Calculations on the Al–vacancy pair (Al_Si–V_Si) in diamond cubic silicon [Fd-3m] (charge 0, spin 1/2, about C2h symmetry, nucleus: Si with 3 Si at 2.36 to 2.40 Å and 1 Al at 2.77 Å, with the most spin, mean of 2 alike) with PBEsol on HSE06 geometries (remark: sensitive to the k-mesh) yield a net spin on the atom (in its Voronoi cell) of 0.127 electrons. With r2SCAN on HSE06 geometries, we obtain for As on the N site (As_N) in beta-silicon nitride [P6_3/m] (charge -3, spin 1/2, on the N site with 3 Si at a mean 1.74 Å, about C1 symmetry, nucleus: Si with 4 N at 1.71 to 1.75 Å, 5.29 Å from the atom with the most spin) (remark: this charge is never the stable one) a net spin on the atom (in its Voronoi cell) of 0.004 electrons. Calculations on the C-N pair (C_O–N_O) in alpha-quartz silica (charge 0, spin 1/2, about C1 symmetry, nucleus: C with 1 N at 1.45 Å and 2 Si at 1.86 to 1.87 Å, part of the defect and with the most spin) with r2SCAN on HSE06 geometries yield a net spin on the atom (in its Voronoi cell) of 0.669 electrons. Calculations on a Hf-site vacancy (V_Hf) in o-hafnium oxide [Pca2_1] (charge -1, spin 1/2, about C1 symmetry, nucleus: Hf with 7 O at 2.02 to 2.40 Å, 2.4 Å from the atom with the most spin) with r2SCAN on HSE06 geometries (remark: the state is in doubt; the electron may be partly the host's own) yield a net spin on the atom (in its Voronoi cell) of 0.000 electrons. With PBEsol on HSE06 geometries, we obtain for Ta in an interstitial position (Ta_i) in 4H-silicon carbide [P6_3mc] (4H polytype, charge 0, spin 1/2, about C3v symmetry, nucleus: Si with 4 C at 1.87 to 1.89 Å, 3.68 Å from the atom with the most spin, mean of 3 alike) a net spin on the atom (in its Voronoi cell) of 0.005 electrons.